Formula, System, Theory, Remark, Stable charge with the Fermi level at the VBM of Si0.75Ge0.25 [e], Stable charge with the Fermi level at the CBM of Si0.75Ge0.25 [e]
interstitial H near the interface of SiO2 on Si0.75Ge0.25(001) strained to Si, "1.0 Å into the amorphous SiO2 from interface 2, bonded to 1 O at charge +1, bonded to 1 Si at charge -1", r2SCAN, one site in one model; shallow levels aren't counted; its rebonding leaves an atom further out short of a bond, 1, -1
N on Si's site near the interface of pseudomorphic Si0.75Ge0.25 on Si(001), 3.1 Å into the Si0.75Ge0.25 from interface 1, TASK, one site in one model; shallow levels aren't counted, 0.00, -1
interstitial H near the interface of HfO2/SiO2 on Si0.75Ge0.25(001) strained to Si, "1.4 Å into the amorphous SiO2 from interface 1, the upper (001) face of Si0.75Ge0.25 against SiO2, bonded to 2 Si at charge +1, bonded to 1 Si at charge -1", HISS, one site in one model; shallow levels aren't counted; its rebonding leaves an atom further out short of a bond; its depth differs with its charge, 1, -1